{"compound": "SrHfO3", "space_group": "Pm-3m", "system": "external pressure of 20 GPa", "method": "r2SCAN meta-GGA", "mass per unit volume [g/cc]": 8.258, "measured": "SrHfO3 (perovskite) at ambient pressure: density 7.74 g/cm³ (from unit-cell volume)"}
{"compound": "Zn3S2Se", "space_group": "P3m1", "system": "P3m1 order with 33% unlike pairs", "method": "HSEsol", "calculated band gap [eV]": 2.63}